With DFT-r2SCAN, we obtain for orthorhombic YNiCu3 (Cmcm) a mean Bader basin volume (Y) of 15.0 Å³, a mean Bader basin volume (Ni) of 13.8 Å³ and a mean Bader basin volume (Cu) of 15.1 Å³.

Calculations on rhombohedral CdInPSe (R3m) with r²SCAN+rVV10 yield a hole mass (in the ab plane) of 0.43 m_e and a hole mass (along c) of 1.1 m_e.